Calculated properties

PBEsol run on K2CaSnO4 (P2/m) finished: ε(0) = 12
PBEsol run on Mg2CdZn2S5 (I-4m2) finished: ε(0) = 8
PBEsol run on CuZn2AlS4 (I-42m) finished: ε(0) = 9
r2SCAN+D3(BJ)-ATM run on Zn4SnSiO8 (I-4) finished: ε(0) = 12
r2SCAN run on FrInSe2 (R-3m) finished: ε(0) = 15
PBEsol run on Ge2SnN4 (R3m) (remark: doubtful) finished: ε(0) = 18
PBEsol run on BaPbF6 (R-3) finished: ε(0) = 12
r2SCAN+D3(BJ)-ATM run on SrZrO3 (P21/m) finished: ε(0) = 8 [observed: SrZrO3 (Pnma): static permittivity 38 (ceramic, 293 K, at 1 MHz)]
r2SCAN run on KAuSe2O8 (P-1), on the lattice of RbAuSe2O8 finished: ε(0) = 9
PBEsol run on TiSi3C4 (R3m) finished: ε(0) = 15
PBEsol run on Cd2InGa3O8 (R-3m) finished: ε(0) = 12
PBEsol run on K2NaLiSSe (Pmm2), +1% biaxial strain in the (100) plane, other dimensions held finished: ε(0) = 11